Computed values

PtAl2 in Fm-3m, cleavage on the (111) plane, fluorite-type structure by r²SCAN (remark: this method missed its lab check; leaves out plastic flow and lattice trapping) -> Griffith mode-I fracture toughness 0.60 MPa m^0.5
gas-phase ion-pair formation e⁻ + WCl5(NHMe2) → WCl4(NHMe2)⁺ + Cl⁻ + e⁻ by ωB97M-V//ωB97X-D3(BJ) (remark: not checked against measurements) -> thermochemical threshold energy at 0 K 6.59 eV
baddeleyite-type HfO2, Vac_O-Si_Hf pair, charge -1, spin 1/2, on the O site with 3 Hf at a mean 2.08 Å, about C1 symmetry, nucleus: Si with 2 O at 1.70 to 1.74 Å and 1 Hf at 2.75 Å, part of the defect and with the most spin by PBEsol on HSE06 geometries (remark: the isotropic part lacks core polarization) -> isotropic ²⁹Si hyperfine coupling a -719 MHz, axial ²⁹Si hyperfine coupling b (A∥ = a + 2b) -57.4 MHz
monoclinic ZrO2 in No. 14, Ru_Zr defect, μ_tot(q = +1) = 3 μB, μ_tot(q = 0) = 2 μB by HSE (remark: from an extrapolated curve; such barriers missed their lab check, and real ones can be far lower) -> classical capture barrier from the configuration-coordinate curves (electron capture at charge +1) 2.07 eV
a-InGaZnO4 obtained at a quenching rate of 270 K ps⁻¹, Zn atom (neighbours O at 1.94, 1.95, 2.05, 2.18 and 2.36 Å; nearest metal Zn at 2.74 Å; 4.52 Å from the defect) at interstitial H (charge 0; as H on metal; nearest metals Zn at 1.7 Å, Zn at 1.7 Å, Zn at 2.6 Å, Zn at 2.7 Å and Zn at 3.0 Å) by HSE06 on r²SCAN geometries (remark: a learned potential made the glass; the isotropic part lacks core polarization; this form is never the stable one in HSE06) -> isotropic ⁶⁷Zn hyperfine coupling -13.4 MHz, principal ⁶⁷Zn hyperfine value (smallest in size) -9.3 MHz, principal ⁶⁷Zn hyperfine value (middle in size) -14.0 MHz, principal ⁶⁷Zn hyperfine value (largest in size) -16.9 MHz
Cu(acac) adsorbed on Al-terminated θ-CuAl2(001) precovered with 10.9 O per nm², 1.83 nm² cell, acac: acetylacetonate by rev-vdW-DF2 (remark: the surface itself rearranges; a bond is so stretched that an adsorbate may be little more than its pieces; the layer rearranges into a higher form than its reference, and a lower one may exist; an adsorbed state may be short-lived; the layer has a lower arrangement that the search missed) -> net Bader charge on the adsorbate -3.37 e, work function change on adsorption -0.19 eV, highest harmonic wavenumber of the adsorbate 3040 cm-1
gaseous SiFBrI⁻, singlet, anion of: bromofluoroiodosilyl radical by ωB97X-D3(BJ) -> Si-F distance 1.649 Å, Si-Br distance 2.381 Å, Si-I distance 2.625 Å, Br-Si-F angle 97 degrees, Br-Si-I angle 97 degrees, F-Si-I angle 97 degrees
GaAs in No. 216, relaxed [111] tensile loading at a fixed hydrostatic pressure of 4 GPa, with the pressurized crystal as the stress and strain reference by r²SCAN -> transverse strain (perpendicular to the load and to [1-10], at 1% tensile strain) -0.2 %, transverse strain (perpendicular to the load and to [1-10], at 2.5% tensile strain) -0.5 %, transverse strain (perpendicular to the load and to [1-10], at 5% tensile strain) -0.9 %, transverse strain (perpendicular to the load and to [1-10], at 7.5% tensile strain) -1.3 %, transverse strain (perpendicular to the load and to [1-10], at 10% tensile strain) -1.6 %, transverse strain (perpendicular to the load and to [1-10], at 12.5% tensile strain) -1.8 %
amorphous indium gallium zinc oxide with an atomic ratio of In:Ga:Zn = 2:1:2, Zn atom (neighbours O at 1.93, 1.96, 2.03 and 2.06 Å; nearest metal Zn at 2.97 Å; 2.26 Å from the defect) at an O vacancy (charge +2; the missing O was bonded to 1 In, 1 Ga and 1 Zn; nearest metals Zn at 2.3 Å, Ga at 2.7 Å, In at 3.0 Å, In at 3.1 Å and Ga at 3.4 Å) by HSE06 ΔSCF on r²SCAN geometries (remark: not checked against measurements; a learned potential made the glass; without the cell's charged background, about 0.2 eV higher per unit of positive charge) -> core-level Zn 2p binding-energy shift (relative to its element's mean in the defect-free film) 0.13 eV
RP-phase Sr2TiO4 co-doped with 1 K at the Sr site and 1 Ta at the Ti site per 4 f.u., lowest arrangement found, stress-free, space group Pmm2, the ideal Ruddlesden-Popper cell's axes a ≤ b by GGA-PBEsol (remark: not checked against measurements) -> lattice constant a 3.903 Å, lattice constant b 3.903 Å, lattice constant c 12.585 Å, volume per formula unit 95.84 Å³, mean bond angle at the anions that join octahedra 177.2 degrees, largest deviation of a cell angle from 90° 0.1 degrees
bare monoclinic WO3(001) substrate, ordered monolayer of the sulfonic acid C10H5F17O3S (R-SO3H → RSO3* + H*, R = 1H,1H,2H,2H-perfluorodecyl, H* on a surface anion) by rev-vdW-DF2 (remark: this kind of calculation missed its lab check; at one density or more, protons moved, so the layer isn't quite the equation's product) -> packing density with the lowest energy per molecule (out of 1.84 and 3.69) 3.69 molecules/nm²
methylated amorphous SiO2 (a model of SiOCH), with 2.8 Si-CH3 and 1.4 OH per nm², reaction C3H9Si* + NH3 → C3H11NSi + H* at a full inhibitor layer of (dimethylamino)trimethylsilane (bound by SiMe3(NMe2) + H* → SiC3H9* + C2H7N; 0.7 per nm²), 1.45 nm² cell by ωB97M-V//r²SCAN+rVV10 (remark: r2SCAN+rVV10 missed its lab check on layers' densities and losses; one patch of a glass that a learned potential made; the slab may have a lower form) -> activation barrier (from the adsorbed state) 1.42 eV, transition-state energy (relative to the separated reactants) 1.06 eV, reaction energy (from the separated reactants to the adsorbed products) 0.21 eV, reaction energy (from the separated reactants to the separated products) 1.04 eV, desorption energy of the gaseous product 0.83 eV